| formula | system | theory | remark | result |
|---|---|---|---|---|
| hfac* → CF3C(O)CC(CF3)O* + H* on the Ru(0001) surface | hfac: hexafluoroacetylacetonate | harmonic transition-state theory on rev-vdW-DF2 | this method missed its lab check on barriers | 200 °C forward rate constant, log10(k/s⁻¹) 5.7; 300 °C forward rate constant, log10(k/s⁻¹) 7.1; 400 °C forward rate constant, log10(k/s⁻¹) 8.2; log10 of the reverse rate coefficient in s⁻¹ per surface site at 300 °C, for unit coverages of the reacting species 5.5 |
| reaction CH3C(C)O* → CH3CC* + O* on Ru/Si-terminated CsCl-type RuSi(110) | - | harmonic transition-state theory on RPBE//rev-vdW-DF2 | the barrier may be far too high, as the path may not begin at the reactant's lowest pose | 200 °C forward rate constant, log10(k/s⁻¹) 4.0; 300 °C forward rate constant, log10(k/s⁻¹) 5.7; 400 °C forward rate constant, log10(k/s⁻¹) 6.8; log10 of the reverse rate coefficient in s⁻¹ per surface site at 300 °C, for unit coverages of the reacting species 6.0 |
| surface dissociation step NH3* + * → NH2* + H* on Ni/Si-terminated NiSi(111) | - | harmonic transition-state theory on r2SCAN+rVV10//rev-vdW-DF2 | the same calculation in rev-vdW-DF2 missed its lab check on barriers | 200 °C forward rate constant, log10(k/s⁻¹) 5.9; 300 °C forward rate constant, log10(k/s⁻¹) 7.0; 400 °C forward rate constant, log10(k/s⁻¹) 7.8; log10 of the reverse rate coefficient in s⁻¹ per surface site at 300 °C, for unit coverages of the reacting species 0.6; log10 of the reactive sticking coefficient at 300 °C 0.0 |
| step in which adsorbed CH3CH2C(O)CHCCHCH and adsorbed O react to give adsorbed CH3CH2C(O)CHCCHC and adsorbed OH on Ir(211) | - | harmonic transition-state theory on optB88-vdW//rev-vdW-DF2 | the same calculation in rev-vdW-DF2 missed its lab check on barriers | log10 of the forward rate constant in site⁻¹ s⁻¹ at 200 °C and unit coverages -5.2; log10 of the forward rate constant in site⁻¹ s⁻¹ at 300 °C and unit coverages -2.1; log10 of the forward rate constant in site⁻¹ s⁻¹ at 400 °C and unit coverages 0.2; log10 of the reverse rate coefficient in s⁻¹ per surface site at 300 °C, for unit coverages of the reacting species -1.1 |
| reaction Mo(OH)* → Mo* + OH* on Mo/N-terminated β-Mo2N(001) | - | harmonic transition-state theory on RPBE//rev-vdW-DF2 | - | 200 °C forward rate constant, log10(k/s⁻¹) -0.7; 300 °C forward rate constant, log10(k/s⁻¹) 1.5; 400 °C forward rate constant, log10(k/s⁻¹) 3.0; log10 of the reverse rate coefficient in s⁻¹ per surface site at 300 °C, for unit coverages of the reacting species 11.3 |
| reaction Mo((CH3)3CN)2(N(CH3)2)* → Mo((CH3)3CN)(N(CH3)2)* + (CH3)3CN* on Mo(111) | - | harmonic transition-state theory on RPBE//rev-vdW-DF2 | - | 200 °C forward rate constant, log10(k/s⁻¹) 10.9; 300 °C forward rate constant, log10(k/s⁻¹) 11.2; 400 °C forward rate constant, log10(k/s⁻¹) 11.5; log10 of the reverse rate coefficient in s⁻¹ per surface site at 300 °C, for unit coverages of the reacting species 6.4 |
| step in which adsorbed CH3C(O)CHC(CH2)O and adsorbed O react to give adsorbed CH2C(O)CHC(CH2)O and adsorbed OH on Rh(111) | - | harmonic transition-state theory on r2SCAN+rVV10//rev-vdW-DF2 | the same calculation in rev-vdW-DF2 missed its lab check on barriers; the barrier may be too low, as DFT didn't follow the whole path; the slab's lower magnetic state isn't used | log10 of the forward rate constant in site⁻¹ s⁻¹ at 200 °C and unit coverages 3.3; log10 of the forward rate constant in site⁻¹ s⁻¹ at 300 °C and unit coverages 4.8; log10 of the forward rate constant in site⁻¹ s⁻¹ at 400 °C and unit coverages 5.8; log10 of the reverse rate coefficient in s⁻¹ per surface site at 300 °C, for unit coverages of the reacting species 3.4 |
| the reaction cyclo[CH2CHCHCHCHCH]* → C6H6* + H* on Al-terminated Al3Ti(110) | - | harmonic transition-state theory on RPBE//rev-vdW-DF2 | - | 200 °C forward rate constant, log10(k/s⁻¹) 6.1; 300 °C forward rate constant, log10(k/s⁻¹) 7.5; 400 °C forward rate constant, log10(k/s⁻¹) 8.5; log10 of the reverse rate coefficient in s⁻¹ per surface site at 300 °C, for unit coverages of the reacting species 1.7 |